* zeta′-SnAu5, Ir_Au center (next to 10 Au and 2 Sn), 1 in 20: SevenNet-l3i5 (machine-learned potential) (remark: doubtful: it relaxed to a cell whose proportions differ from the given one's by over 8%) substitution energy E_sub 0.90 eV
* Au5Pd3Rh in Imm2: DFT (r2SCAN) average DOS within approximately ±0.4 eV of the Fermi level 0.910 states/eV per atom